1. wurtzite GaN (P6₃mc, hexagonal), point defect Hᵢ, charge state +1: r²SCAN (remark: such values missed their lab check) ΔEB(N 1s) w.r.t. perfect bulk (initial-state approx., 1 atom, 1.0 Å from defect center) 0.93 eV, initial-state N 1s BE shift vs. the perfect crystal (avg. of 3 atoms, 2.7 Å from defect center) 0.63 eV, initial-state N 1s BE shift vs. the perfect crystal (avg. of 6 atoms, 3.3 Å from defect center) 0.37 eV, ΔEB(N 1s) w.r.t. perfect bulk (initial-state approx., 1 atom, 4.3 Å from defect center) 0.73 eV